First-principles data

According to r²SCAN+rVV10 with HSE06 band edges, F replacing O (FO) in HTeO3 [Pna2_1] (site 4a at 0.05 0.55 0.41, in equilibrium with the phases into which the crystal would decompose) has a formation energy (charge +1, Fermi level at VBM) of -1.43 eV and a formation energy (charge -1, Fermi level at VBM) of 3.63 eV. At the r²SCAN with HSE06 band edges level, a vacancy on the In sublattice (VIn) in In6WO12 [R-3] (in the growth that favours it most) shows a formation energy (charge +3, Fermi level at VBM) of 1.15 eV, a formation energy (charge +2, Fermi level at VBM) of 1.73 eV, a formation energy (charge +1, Fermi level at VBM) of 3.28 eV, a formation energy (charge 0, Fermi level at VBM) of 4.93 eV and a formation energy (charge -3, Fermi level at VBM) of 10.33 eV.